Within DFT (PBEsol), the band of the symmetric Si-O stretch of O bonded to two Si (mixed with the symmetric Si-C stretch of CH3 bonded to Si; motion of the slab's own bonds; one mode per cell) at the reacting site after the step O-H* + SiMe2(NMe2)2 → O-SiMe2(NMe2)* + HNMe2 on α-cristobalite SiO2(101) with 4.9 single silanols per nm² (1.6 nm² cell) (remark: not checked against measurements; the product may have lower forms; less sure, as it couples to atoms that were held; rough, from few k-points) is found to have an integrated IR absorption intensity per cell, summed over both in-plane polarisations of 49 km/mol.
Within DFT (PBEsol), the band of the Pt-C stretch of CH3 bonded to Pt (mixed with the skeletal bend at C bonded to three C and Pt; skeletal bend at CH bonded to two C, Pt and Ru; one mode per cell) at the reacting site after the step Pt(MeCp)Me3 → C9H15Pt* + H* (Pt(MeCp)Me3 dissociates at a C-H bond of the ring's methyl) on clean Ru(0001) (1.0 nm² cell) (remark: not checked against measurements; the product may have lower forms) is found to have a surface-normal component of the infrared intensity per cell of 0.9 km/mol.
Within r2SCAN+rVV10, the band of the antisymmetric C-H stretch of CH3 bonded to C (4 modes per cell) at the reacting site before the step O-H* + O-SiH2(NEt2)* → (O)2SiH2* + HNEt2 (earlier: SiH2(NEt2)2 binds at O-H and loses NEt2 as HNEt2) on a-InGaZnO4 surface at a coverage of 6.9 OH/nm² (1.2 nm² cell) (remark: not checked against measurements; one small patch, and a learned potential made the glass) is found to have a surface-normal component of the infrared intensity per cell of 40 km/mol.
The band of the bend of SiH bonded to Ge and two Si (2 modes per cell) at the reacting site after the step SiH3CH3(g) → SiH2CH3* + H* (at two bonded surface atoms (bare Ge and bare Ge)) on Si(110) slab with H atoms on the remaining surface sites (1.3 nm² cell) was studied in DFT (PBEsol) (remark: not checked against measurements; the product may have lower forms), where its surface-normal component of the infrared intensity per cell equals 1.3 km/mol.
Within rev-vdW-DF2, the band of the C-H stretch of CH3 bonded to N (the higher in wavenumber of 2 such; one mode per cell) at the reacting site after the step N-H* + Hf(NMe2)4 → N-Hf(NMe2)3* + HNMe2 on β-Si3N4(10-10) with 4.5 NH2 and 4.5 NH per nm² (1.3 nm² cell) (remark: not checked against measurements; the product may have lower forms) is found to have a surface-normal component of the infrared intensity per cell of 3.6 km/mol.
The band of the S-H stretch of SH bonded to Ge (one mode per cell) on germanium (100)-(2×1) surface with one SH group and one hydrogen atom per dimer and the groups lined up on one side of the row (1.3 nm² cell) was studied in DFT (PBEsol) (remark: not checked against measurements; rough, from few k-points), where its integrated IR absorption intensity per cell, summed over both in-plane polarisations equals 42 km/mol.
The band of the symmetric Mo-F stretch of F bonded to Mo (one mode per cell) at the reacting site after the step O-H* + O-MoF5* → (O)2MoF4* + HF (earlier: MoF6 binds at O-H and loses F as HF) on α-Al2O3(0001) (hydroxylated, bridging OH: 15.3 nm⁻²) (1.4 nm² cell) was studied in DFT (PBEsol) (remark: not checked against measurements; the product may have lower forms; less sure, as it couples to atoms that were held; rough, from few k-points), where its integrated IR absorption intensity per cell, summed over both in-plane polarisations equals 200 km/mol.
The band of the Ir-C stretch of CH2 bonded to C and Ir (mixed with the skeletal bend at CH bonded to two C, Ir and Pt; skeletal bend at C bonded to three C and Pt; one mode per cell) at the reacting site after the step Pt(MeCp)Me3 → C9H15Pt* + H* (Pt(MeCp)Me3 dissociates at a C-H bond of the ring's methyl) on bare Ir(111) (1.0 nm² cell) was studied in rev-vdW-DF2 (remark: not checked against measurements; the product may have lower forms), where its surface-normal component of the infrared intensity per cell equals 6.4 km/mol.